Calculated properties

Calculations on trigonal WMoCSi in P3m1 (-2% biaxial strain in the (0001) plane) with DFT-PBEsol yield a lattice constant a of 2.902 Å, a lattice constant c of 6.606 Å, a density of 11.02 g/cm³, a mean distance to the nearest neighbour of 2.264 Å, a shortest distance from Mo to its first shell of neighbours of 2.187 Å and a longest distance from Mo to its first shell of neighbours of 2.187 Å.
Calculations on orthorhombic Na2Bi2S3Se in Imm2 (+0.8% uniaxial strain along [001]) with DFT-PBE yield a lattice constant a of 5.720 Å, a lattice constant b of 5.791 Å, a lattice constant c of 12.04 Å, a density of 5.321 g/cm³, a mean distance to the nearest neighbour of 2.841 Å and a shortest distance from S to its first shell of neighbours of 2.810 Å.